First-principles data

Calculations on a Bi-on-As substitution in InAs (indium arsenide) (1 × 10²⁰ neutral defects per cubic centimeter) with r²SCAN + T-matrix and Boltzmann transport (remark: this method missed its lab check; the host's gap nearly or wholly closes in this functional) yield a κ_L (300 K, defect mass perturbation only) of 15.3 W/mK and a κ_lat at 300 K with the defect modeled as a pure force-constant perturbation of 19.4 W/mK.
With HSE06 (partly with r²SCAN force constants) + T-matrix and Boltzmann transport, we obtain for the Co interstitial in zinc-blende boron phosphide (charge state +1, 2 unpaired electrons, free-carrier scattering neglected) (remark: the same calculation in r2SCAN missed its lab check on dopants that give free carriers; leaves out scattering by the defect's spin or reorientation; from a small supercell, whose images affect the defect strongly) a lattice thermal conductivity (LTC) with 1 × 10^17 defects/cm^3 at T = 300 K of 532 W/mK, a 300 K lattice thermal conductivity at a defect density of 1E18 cm-3 of 504 W/mK, a k_L (300 K, defect conc. 1e19 cm⁻³) of 382 W/mK, a lattice thermal conductivity (LTC) with 1 × 10^20 defects/cm^3 at T = 300 K of 190 W/mK and a lattice thermal conductivity κ_L (300 K, 1e21 defects/cm³) of 65.5 W/mK.